Simulation summary

crystal, space group, functional, remark, ΔE_mix vs. P-6m2 BN and P-6m2 GaN [meV atom⁻¹]
GaB2N3, "Amm2, #38", hybrid DFT (HSE06), doubtful: it includes the strain energy of another functional's geometry, 101.7
GaBN2, "Amm2, #38", hybrid DFT (HSE06), doubtful: it includes the strain energy of another functional's geometry, 195.2